Q: What does rev-vdW-DF2 give for β-gallium(II) sulfide (space group P6₃/mmc, hexagonal)?
A: The magnetic moment is 0.00 μB/atom.

Task: estimate the r²SCAN result for Al₁₆HgNi₃₁Hf₁₆ (space group Cm, monoclinic).
Answer: magnetic moment 0.00 μB/atom

Q: What does GGA-PBEsol give for Sc₄O₄N (space group R3̄m, rhombohedral)?
A: The magnetic moment is 0.00 μB/atom.

Q: What does HSE06 give for InCu₂BS₄ (space group I4̄, tetragonal)?
A: The magnetic moment is 0.00 μB/atom.

Q: What does HSE06+D3 give for InNHCl (space group Pm, monoclinic)?
A: The magnetic moment is 0.00 μB/atom.

Task: estimate the r²SCAN result for Ni₁₆Ge₁₅Bi (space group Pm, monoclinic).
Answer: magnetic moment 0.00 μB/atom

Task: estimate the r²SCAN result for Ti2TcNiCuGa (space group P3m1).
Answer: magnetic moment 0.00 μB/atom

Q: What does r²SCAN give for CuLuO₂ (space group R3̄m, rhombohedral)?
A: The magnetic moment is 0.00 μB/atom.